Simulation summary

At the DFT (PBE) level, neutral gold on the bismuth site in BiAu<sub>2</sub> (Fd-3m) (supercell size: 24 atoms) shows an average DOS within approximately ±0.4 eV of the Fermi level of 0.308 states/eV per atom.
At the r2SCAN+D3(BJ)-ATM level, phosphorus at the carbon position (next to 3 Nb and 1 Si) in NbSiC<sub>2</sub> (P6<sub>3</sub>mc) (1 of 16 replaced) shows an average DOS within approximately ±0.4 eV of the Fermi level of 0.374 states/eV per atom.
At the PBE+rVV10L level, a neutral vacancy on the titanium sublattice in Ti<sub>2</sub>ZrN<sub>3</sub> (P-3m1) (supercell size: 24 atoms) shows an average DOS within approximately ±0.4 eV of the Fermi level of 0.354 states/eV per atom.
At the DFT (PBE) level, antimony at the molybdenum position in MoNbN<sub>2</sub> (Pmm2) (25% Sb doping) shows an average DOS within approximately ±0.4 eV of the Fermi level of 0.395 states/eV per atom.